Simulation summary

Q: What does DFT-r2SCAN give for RbInF4·2H2O (C2/c)?
A: The elastic stiffness constant C46 is 0.9 GPa.

Task: estimate the DFT-r2SCAN result for Ta5Al (Cmmm).
Answer: elastic stiffness constant C11 250 GPa, elastic stiffness constant C12 137 GPa, elastic stiffness constant C13 171 GPa, elastic stiffness constant C22 277 GPa, elastic stiffness constant C23 160 GPa and elastic stiffness constant C33 244 GPa

Q: What does DFT-r2SCAN give for MnPt5 (C2/m)?
A: The elastic stiffness constant C11 is 348 GPa, the elastic stiffness constant C12 is 195 GPa, the elastic stiffness constant C13 is 174 GPa, the elastic stiffness constant C22 is 324 GPa, the elastic stiffness constant C23 is 175 GPa and the elastic stiffness constant C33 is 377 GPa.

Task: estimate the DFT-r2SCAN result for TaMo6 (R-3).
Answer: elastic stiffness constant C15 23.0 GPa

Task: estimate the DFT-r2SCAN result for Ga7Al5 (C2/m).
Answer: elastic stiffness constant C44 4.3 GPa, elastic stiffness constant C55 4.1 GPa, elastic stiffness constant C66 14.8 GPa, elastic stiffness constant C15 -3.3 GPa, elastic stiffness constant C25 -1.0 GPa and elastic stiffness constant C35 -4.9 GPa

Task: estimate the r2SCAN+U result for BaCo2F6 (P-31m).
Answer: elastic stiffness constant C11 98.4 GPa, elastic stiffness constant C12 60.3 GPa, elastic stiffness constant C13 56.0 GPa, elastic stiffness constant C33 83.6 GPa, elastic stiffness constant C44 32.4 GPa and elastic stiffness constant C15 11.9 GPa

Q: What does DFT-r2SCAN give for Mg7Zn3 (C2/m)?
A: The elastic stiffness constant C46 is 0.5 GPa.

Task: estimate the r2SCAN+U result for LiCoF4 (P2_1/c).
Answer: elastic stiffness constant C11 98.0 GPa, elastic stiffness constant C12 52.2 GPa, elastic stiffness constant C13 43.7 GPa, elastic stiffness constant C22 93.0 GPa, elastic stiffness constant C23 59.5 GPa and elastic stiffness constant C33 130 GPa

Task: estimate the DFT-r2SCAN result for Ni8Au (I4/mmm).
Answer: elastic stiffness constant C11 335 GPa, elastic stiffness constant C12 114 GPa, elastic stiffness constant C13 167 GPa, elastic stiffness constant C33 286 GPa, elastic stiffness constant C44 117 GPa and elastic stiffness constant C66 61.0 GPa

Q: What does DFT-r2SCAN give for ErTi2Ga4 (I4/mmm)?
A: The elastic stiffness constant C11 is 199 GPa, the elastic stiffness constant C12 is 83.7 GPa, the elastic stiffness constant C13 is 52.2 GPa, the elastic stiffness constant C33 is 174 GPa, the elastic stiffness constant C44 is 51.5 GPa and the elastic stiffness constant C66 is 102 GPa.

Task: estimate the r2SCAN+rVV10 result for C7H13ClN2O (P-1).
Answer: elastic stiffness constant C11 18.8 GPa, elastic stiffness constant C12 3.7 GPa, elastic stiffness constant C13 11.7 GPa, elastic stiffness constant C22 32.3 GPa, elastic stiffness constant C23 6.3 GPa and elastic stiffness constant C33 41.7 GPa

Q: What does r2SCAN+rVV10 give for CoFeSe4 (P2/m)?
A: The elastic stiffness constant C11 is 48.3 GPa, the elastic stiffness constant C12 is 32.0 GPa, the elastic stiffness constant C13 is 30.6 GPa, the elastic stiffness constant C22 is 132 GPa, the elastic stiffness constant C23 is 48.3 GPa and the elastic stiffness constant C33 is 121 GPa.

Q: What does r2SCAN+U give for Y2FeRuO7 (Imma)?
A: The elastic stiffness constant C11 is 314 GPa, the elastic stiffness constant C12 is 125 GPa, the elastic stiffness constant C13 is 125 GPa, the elastic stiffness constant C22 is 326 GPa, the elastic stiffness constant C23 is 119 GPa and the elastic stiffness constant C33 is 331 GPa.

Q: What does DFT-r2SCAN give for PdSnS (Pca2_1)?
A: The elastic stiffness constant C44 is 38.9 GPa, the elastic stiffness constant C55 is 45.6 GPa and the elastic stiffness constant C66 is 41.1 GPa.

Q: What does r2SCAN+rVV10 give for C4H16In2N2S7Sb2 (C2/c)?
A: The elastic stiffness constant C46 is -1.9 GPa.

Q: What does DFT-r2SCAN give for ScTiSb (P4/nmm)?
A: The elastic stiffness constant C11 is 130 GPa, the elastic stiffness constant C12 is 83.5 GPa, the elastic stiffness constant C13 is 62.3 GPa, the elastic stiffness constant C33 is 180 GPa, the elastic stiffness constant C44 is 47.6 GPa and the elastic stiffness constant C66 is 90.1 GPa.